crystal, symmetry, method, calculated E_gap [eV]
Ru4LuYGe2Si2, Amm2, HISS+SOC, 0.0
GaHg2AgS4, I-42m, HSE06, 1.2